Within DFT-r2SCAN, La3Cr2N6 (I4/mmm) is found to have an average volume per atom of 13.5 Å^3/atom.
Within r2SCAN+rVV10, SnF2 (P4/nmm) is found to have a formation enthalpy of -2.38 eV atom⁻¹. Measurements on SnF2 (monoclinic, C2/c) find a formation enthalpy of -649 kJ/mol.
K2PtTe2 (Immm) was studied in DFT-r2SCAN, where its optical dielectric constant equals 6.46.
KNa2B3O6 (P21/c) was studied in DFT-r2SCAN, where its average volume per atom equals 12.1 Å^3/atom.